interstitial H near the interface of amorphous HfO2 on amorphous Al2O3, 2.3 Å into the amorphous HfO2 from interface 2, bonded to 1 O at charge +1, bonded to 2 Hf at charge -1 by r2SCAN (remark: one site in one model; shallow levels aren't counted; its depth differs with its charge) -> thermodynamically stable charge state with E_F at the valence band maximum of amorphous HfO2 1 e, equilibrium charge state at E_F = E_C in a-HfO2 -1 e
O vacancy near the amorphous HfO2/amorphous SiO2 interface, 5.5 Å into the amorphous HfO2 from interface 1, at a site bonded to 3 Hf by TASK (remark: one site in one model; shallow levels aren't counted; a lower structure may be missing) -> thermodynamically stable charge state with E_F at the valence band maximum of amorphous HfO2 2 e, equilibrium charge state at E_F = E_C in a-HfO2 0.00 e